DFT results

initially bare a-InGaZnO<sub>4</sub> with 0.9 HCl adsorbed per nm², 1.16 nm² surface cell by r²SCAN+rVV10 (remark: from a provisional projection; one patch of a glass that a learned potential made) -> average Cl–Zn ICOHP of added Cl bonded to 2 Zn -1.65 eV, avg. Cl-Zn bond order from ICOBI, added Cl on 2 Zn 0.25